Computed values

With GFN1-xTB (tight binding), we obtain for tellurium on the selenium site (Te_Se) (site 1 of 3) in MgZr4Se8 (space group #12) (substituted fraction x = 1/16) (remark: doubtful: it relaxed to a cell whose proportions differ from the given one's by over 8%) a DOS near E_F (about ±0.4 eV) of 1.931 states/eV per atom.